Task: estimate the vdW-DF2 result for SrPdAuSi2 (space group I-4m2) (ε = +2.4% along [110], all other strain components zero).
Answer: density of states within about 0.2 eV of the Fermi level 0.479 states/eV per atom, energy relative to the unstrained cell 2.739 meV/atom and uniaxial stress, positive in tension 1.744 GPa